When Ta at an interstitial site in α-Al₂O₃ (space group R-3c, no. 167) (charge +1, spin 1, about S6 symmetry, nucleus: O with 4 Al at 1.87 to 2.23 Å and 1 Ta at 2.15 Å, 2.15 Å from the atom with the most spin, mean of 6 alike) is calculated with r2SCAN on HSE06 geometries (remark: in a test radical the isotropic part was over 25% off the all-electron value), the isotropic ¹⁷O hyperfine coupling a is -3.02 MHz and the axial ¹⁷O hyperfine coupling b (A∥ = a + 2b) is 2.28 MHz.
When a Ca dopant on a Hf site next to a missing O atom in m-HfO₂ (charge -1, spin 1/2, on the O site with 3 Hf at a mean 2.08 Å, about C1 symmetry, nucleus: O with 3 Hf at 2.06 to 2.11 Å, 2.11 Å from the atom with the most spin) is calculated with PBEsol on HSE06 geometries, the isotropic ¹⁷O hyperfine coupling a is -5.25 MHz, the axial ¹⁷O hyperfine coupling b (A∥ = a + 2b) is -2.95 MHz and the net spin on the atom (in its Voronoi cell) is 0.052 electrons.
We ran hybrid DFT (HSE06) on a Nb dopant on a Zr site next to a Si dopant on a Zr site in baddeleyite (O₂Zr) (charge -1, spin 1, about C1 symmetry, nucleus: O with 2 Zr at 2.04 to 2.12 Å and 1 Nb at 2.18 Å, 2.18 Å from the atom with the most spin) and found that its isotropic ¹⁷O hyperfine coupling a is 1.05 MHz, its axial ¹⁷O hyperfine coupling b (A∥ = a + 2b) is 1.77 MHz, its quadrupole coupling eQVzz/h of ¹⁷O is 1.21 MHz, its field-gradient asymmetry η is 0.89, its net spin on the atom (in its Voronoi cell) is 0.050 electrons and its net p spin on the atom (in its PAW sphere) is 0.008 electrons.
We ran r2SCAN on HSE06 geometries on a Fe dopant on a Hf site in HfO₄Si (space group I4₁/amd, no. 141) (charge 0, spin 3, about C1 symmetry, nucleus: O with 1 Si at 1.62 Å, 1 Hf at 2.10 Å and 1 Fe at 2.12 Å, 2.12 Å from the atom with the most spin, mean of 2 alike) (remark: the ground state is unsure; in a test radical the isotropic part was over 25% off the all-electron value) and found that its isotropic ¹⁷O hyperfine coupling a is -9.27 MHz and its axial ¹⁷O hyperfine coupling b (A∥ = a + 2b) is -3.18 MHz.
We ran r2SCAN on HSE06 geometries on Zn on Y's site in cubic Y2O3 (space group Ia-3) (charge -2, spin 1/2, on the Y site with 6 O at a mean 2.28 Å, about C1 symmetry, nucleus: O with 4 Y at 2.22 to 2.29 Å, 3.67 Å from the atom with the most spin) (remark: this charge is never the stable one; in a test radical the isotropic part was over 25% off the all-electron value) and found that its isotropic ¹⁷O hyperfine coupling a is -18.7 MHz and its axial ¹⁷O hyperfine coupling b (A∥ = a + 2b) is -4.24 MHz.
When an Al dopant on a Zr site next to a Sc dopant on a Hf site in ordered Hf₀.₅Zr₀.₅O₂ (space group Pc, no. 7) (polar orthorhombic phase, Hf and Zr in alternate (001) planes, charge -1, spin 1/2, about C1 symmetry, nucleus: O with 1 Al at 1.98 Å, 1 Zr at 2.04 Å and 1 Hf at 2.13 Å, 2.5 Å from the atom with the most spin) is calculated with PBEsol on HSE06 geometries (remark: this charge is never the stable one), the isotropic ¹⁷O hyperfine coupling a is -12.7 MHz, the axial ¹⁷O hyperfine coupling b (A∥ = a + 2b) is -20.7 MHz, the quadrupole coupling eQVzz/h of ¹⁷O is -1.49 MHz and the net spin on the atom (in its Voronoi cell) is 0.132 electrons.
When a Sn dopant on a La site in hexagonal La₂O₃ (space group P-3m1, no. 164) (charge -2, spin 1/2, about C1 symmetry, nucleus: O with 5 La at 2.40 to 2.83 Å, 3.41 Å from the atom with the most spin) is calculated with r2SCAN on HSE06 geometries (remark: this charge is never the stable one; in a test radical the isotropic part was over 25% off the all-electron value), the isotropic ¹⁷O hyperfine coupling a is -8.95 MHz and the axial ¹⁷O hyperfine coupling b (A∥ = a + 2b) is -2.33 MHz.
We ran hybrid DFT (HSE06) on P on Si's site in ZrSiO4 (space group I41/amd) (charge -2, spin 1/2, about C1 symmetry, nucleus: O with 1 Si at 1.67 Å and 2 Zr at 2.12 to 2.14 Å, 2.72 Å from the atom with the most spin) (remark: this charge is never the stable one) and found that its isotropic ¹⁷O hyperfine coupling a is -17.1 MHz, its axial ¹⁷O hyperfine coupling b (A∥ = a + 2b) is -1.71 MHz, its quadrupole coupling eQVzz/h of ¹⁷O is -2.38 MHz, its field-gradient asymmetry η is 0.45, its net spin on the atom (in its Voronoi cell) is 0.012 electrons and its net s spin on the atom (in its PAW sphere) is 0.002 electrons.
We ran DD-PBE0 on HSE06 geometries on a B dopant on a Mg site next to a Ti dopant on a Mg site in MgO (charge +1, spin 1, about C1 symmetry, nucleus: O with 4 Mg at 2.01 to 2.08 Å and 1 Ti at 2.08 Å, 2.08 Å from the atom with the most spin) and found that its isotropic ¹⁷O hyperfine coupling a is 1.59 MHz, its axial ¹⁷O hyperfine coupling b (A∥ = a + 2b) is -1.73 MHz, its quadrupole coupling eQVzz/h of ¹⁷O is 1.59 MHz and its net spin on the atom (in its Voronoi cell) is 0.027 electrons.
We ran r2SCAN on HSE06 geometries on an Ir dopant on a Sn site in tetragonal rutile O₂Sn (charge +2, spin 1/2, about D2h symmetry, nucleus: O with 3 Sn at 2.05 to 2.08 Å, 3.8 Å from the atom with the most spin, mean of 4 alike) (remark: in a test radical the isotropic part was over 25% off the all-electron value) and found that its isotropic ¹⁷O hyperfine coupling a is -3.50 MHz and its axial ¹⁷O hyperfine coupling b (A∥ = a + 2b) is -1.37 MHz.
When a Hf dopant on an In site next to a Zn dopant on an In site in bixbyite In₂O₃ (space group Ia-3, no. 206) (charge +1, spin 1/2, on the In site with 6 O at a mean 2.19 Å and the In site with 6 O at a mean 2.19 Å, about C1 symmetry, nucleus: O with 1 Zn at 2.06 Å and 3 In at 2.24 to 2.34 Å, 2.6 Å from the atom with the most spin) is calculated with r2SCAN on HSE06 geometries (remark: a lower, rearranged state exists; in a test radical the isotropic part was over 25% off the all-electron value), the isotropic ¹⁷O hyperfine coupling a is -56.2 MHz and the axial ¹⁷O hyperfine coupling b (A∥ = a + 2b) is -50.6 MHz.
When Co on Ti's site in anatase TiO2 (space group I41/amd) (charge -2, spin 3/2, about C2 symmetry, nucleus: O with 2 Ti at 1.86 to 1.87 Å and 1 Co at 2.13 Å, 2.13 Å from the atom with the most spin, mean of 2 alike) is calculated with DD-PBE0 on HSE06 geometries, the isotropic ¹⁷O hyperfine coupling a is -11.4 MHz, the axial ¹⁷O hyperfine coupling b (A∥ = a + 2b) is -2.70 MHz, the quadrupole coupling eQVzz/h of ¹⁷O is 1.28 MHz and the net spin on the atom (in its Voronoi cell) is 0.048 electrons.